Calculated properties

* KPd2Se3 (P-3m1): r2SCAN with independent particles and HSE06's gap maximum theoretical power conversion efficiency (PCE) of a solar absorber layer 50 nm thick 23.5 %
* HgCuLuSe3 (No. 186): GGA-PBE magnetization M 0.00 μ_B/atom
* NaAs4O6I (P6/mmm): HSE06 hybrid DFT theoretical smallest valence-to-conduction band separation at the same k-point 4.16 eV
* MgCN2 (F222): r2SCAN meta-GGA volumetric mass density 2.05 g/cm^3, cohesive energy 5.37 eV/atom